Simulation summary

Q: What does ωB97M-V//r2SCAN+rVV10 give for the reaction SiPh(OMe)3 → SiPh(OMe)2* + OMe* (SiPh(OMe)3 = trimethoxy(phenyl)silane) on amorphous HfO2 with 6.7 OH per nm² (1.19 nm² cell) (remark: r2SCAN+rVV10 missed its lab check on barriers; a lower path may exist; a proton moves first, over the path's highest saddle; one patch of a glass that a learned potential made)?
A: The transition-state energy of a proton's move on adsorption (relative to the separated reactants) is -1.05 eV.